* ordered AlP₀.₇₅As₀.₂₅ (space group Amm2, orthorhombic), same cell size and shape as Ga₄P₃As: DFT (r2SCAN) static relative permittivity 10
* ordered Cd₀.₂₅Zn₀.₇₅Te (space group P3m1, trigonal), -2.4% isotropic strain within the (0001) plane: DFT (PBEsol) (remark: doubtful) static relative permittivity 11